Simulation summary

DFT-PBEsol predicts that SrBaLi2B6S12 (P1, #1) (remark: doubtful: it includes the strain energy of another functional's geometry) has a formation energy referenced to the Cc phases of LiBaB3S6 and LiSrB3S6 of 0.225 meV atom⁻¹.